First-principles data

crystal, system, functional, force pulling the Ag atom back toward the surface at 21.95 fs [eV/Å], force pulling the Ag atom back toward the surface at 39.99 fs [eV/Å], force pulling the Ag atom back toward the surface at 63.16 fs [eV/Å], force pulling the Ag atom back toward the surface at 89.05 fs [eV/Å], force pulling the Ag atom back toward the surface at 113.88 fs [eV/Å], force pulling the Ag atom back toward the surface at 148.77 fs [eV/Å]
uncovered Ag(111) substrate, "recoil ejection of Ag from the surface, outermost Ag atom (9 Ag–Ag bonds to the surface) given a recoil energy of 3.86 eV along the outward normal, 0.86 nm² cell, 0 K, single trajectory", r2SCAN molecular dynamics, 0.66, 0.90, 1.16, 1.23, 1.15, 0.93